Calculated properties

With r²SCAN, we obtain for tetragonal Ti2FeGa (P4/mmm) a shear modulus of 66.5 GPa, a Young's modulus of 171 GPa, a Poisson ratio of 0.28, a density of 6.28 g/cm³, a hydrostatic bulk modulus of 131 GPa and a universal anisotropy index of 0.32.